At the rVV10 level, a 2D sheet of monoclinic HfTaS3Se (Pm) (1 monolayer) (remark: doubtful) shows a density of states within about 0.2 eV of the Fermi level of 0.405 states/eV per atom. According to DFT-r2SCAN, the (110) surface of Cs2CrF6 (Fm-3m) (6.3 Å film) has a magnetic moment of 0.2 μB per atom. According to DFT-PBEsol, a vanadium-on-zirconium substitution in tetragonal dizirconium silicide (Zr2Si) (I4/mcm) (1 out of 16) has a density of states within about 0.4 eV of the Fermi level of 0.595 states/eV per atom. At the DFT-PBEsol level, hexagonal Sc2SnN (P6_3/mmc) shows a calculated band gap of 0.0 eV. According to SevenNet-l3i5 (machine-learned potential), orthorhombic YMn4Si2 (Cmmm) has a volume of 14 Å³ per atom. According to DFT-PBEsol, an erbium-on-bismuth substitution (Er_Bi) in rhombohedral BiAlO3 (1 out of 8) has a net spin moment of the cell of 3 μB and a largest spin moment on one atom of 2.841 μB. According to r²SCAN+SOC, the (10-10) face of hexagonal TaMoSi (P-62m) (film thickness 6.0 Å) (remark: doubtful: it includes the strain energy of another functional's geometry) has a surface energy of 2.9 J/m². At the PBEsol+DMFT level, Ti5Co6Ni (C2/m) shows a largest lasting moment of a d shell in the paramagnet of 0.202 μB and a largest instantaneous moment of a d shell of 1.615 μB.